Computed values

Compound	Space group	Case	Functional	Energy of substitution [eV]
AuCrPd2	P4/mmm	Li-for-Au substitution (Li_Au), substituted fraction x = 1/8	PET-OMat-S (machine-learned potential)	-0.18